Formula, Symmetry, observed, Method, Result
PrPd2Hg4Tl3, I-4m2, -, DFT-PBEsol, D_calc 12.50 g/cm³; density of states at the Fermi level 0.47 per eV per atom
Ir1 O4 Rh1, No. 14, -, DFT-PBEsol, D_calc 9.57 g/cm³; density of states at the Fermi level 0.53 per eV per atom
Br1 La1 S1, No. 31, "Br1 La1 S1 (CeSI type, orthorhombic, Pbca): density 4.72 g/cm³ (X-ray density)", DFT-PBE, D_calc 4.58 g/cm³; energy relative to competing phases 19 meV/atom; cohesive energy per atom 5.03 eV per atom
LiIr, P-6m2, -, DFT-r2SCAN, D_calc 12.48 g/cm³; cohesive energy per atom 4.61 eV per atom; density of states at the Fermi level 0.537 per eV per atom
Cl2 Nb1 O1, No. 5, -, vdW-DF-cx, D_calc 3.64 g/cm³; energy relative to competing phases -35 meV/atom
Ac1 B1 O3, No. 186, -, DFT-r2SCAN, D_calc 7.11 g/cm³; energy relative to competing phases 65 meV/atom; cohesive energy per atom 6.95 eV per atom
F6 Ga1 Li3, No. 146, -, DFT-PBEsol, D_calc 3.48 g/cm³
Pt1 Sr2, No. 225, -, DFT-PBEsol, D_calc 6.42 g/cm³; density of states at the Fermi level 0.10 per eV per atom
Bi1 Br1 Se1, No. 62, "density 6.94 g/cm³ (298 K, X-ray)", r2SCAN+D4, D_calc 6.71 g/cm³; energy relative to competing phases -21 meV/atom
Be1 Ca2 I6, No. 8, -, r2SCAN+rVV10, D_calc 4.21 g/cm³; energy relative to competing phases 92 meV/atom; cohesive energy per atom 3.25 eV per atom
Lu2 Ni1 Pd1, No. 166, -, DFT-r2SCAN, D_calc 11.38 g/cm³; cohesive energy per atom 5.02 eV per atom; density of states at the Fermi level 0.563 per eV per atom
LaAuAl4Si2, R-3m, -, DFT-r2SCAN, D_calc 5.08 g/cm³; energy relative to competing phases -4 meV/atom; cohesive energy per atom 4.37 eV per atom; density of states at the Fermi level 0.22 per eV per atom
Lu2SnC, P63/mmc, -, DFT-PBEsol, D_calc 10.00 g/cm³; density of states at the Fermi level 0.43 per eV per atom
Na2Te5, P-1, -, r2SCAN+rVV10, D_calc 5.02 g/cm³; energy relative to competing phases 66 meV/atom; cohesive energy per atom 2.57 eV per atom
Br1 O1 Sb1, No. 12, -, r2SCAN+D4, D_calc 5.00 g/cm³; energy relative to competing phases 8 meV/atom
AgGaS2, C222, "AgGaS2 (chalcopyrite, I-42d): density 4.72 g/cm³ (X-ray)", DFT-r2SCAN, D_calc 4.67 g/cm³; energy relative to competing phases 15 meV/atom; cohesive energy per atom 3.52 eV per atom
Cl1 Ga1 Te1, No. 58, Cl1 Ga1 Te1 (phase not stated): density 4.17 g/cm³, r2SCAN+D4, D_calc 4.44 g/cm³; energy relative to competing phases -54 meV/atom
VCO4, C2/m, -, r2SCAN+D4, D_calc 2.67 g/cm³
ordered Sn₀.₅Si₀.₅O₂, No. 13, -, DFT-r2SCAN, D_calc 6.07 g/cm³; energy relative to competing phases 142 meV/atom; cohesive energy per atom 5.52 eV per atom
GaSb, I-4m2, "GaSb (F-43m): density 5.613 g/cm³ (300 K), cohesive energy 2.96 eV per atom (heats of formation)", DFT-r2SCAN, D_calc 6.78 g/cm³; energy relative to competing phases 304 meV/atom; cohesive energy per atom 2.62 eV per atom; density of states at the Fermi level 0.36 per eV per atom
Ca1 Cd1 Mg1, No. 129, -, DFT-r2SCAN, D_calc 3.57 g/cm³; energy relative to competing phases 20 meV/atom; cohesive energy per atom 1.88 eV per atom; density of states at the Fermi level 0.58 per eV per atom
Hf3 Tc2 Zn1, No. 164, -, DFT-r2SCAN, D_calc 12.69 g/cm³; energy relative to competing phases 16 meV/atom; cohesive energy per atom 5.98 eV per atom; density of states at the Fermi level 0.46 per eV per atom
Br1 Cl1 Ge1, No. 7, -, optB86b-vdW, D_calc 3.70 g/cm³
Pd3AuH, Pm-3m, -, DFT-r2SCAN, D_calc 13.28 g/cm³; energy relative to competing phases 2 meV/atom; cohesive energy per atom 3.70 eV per atom; density of states at the Fermi level 0.63 per eV per atom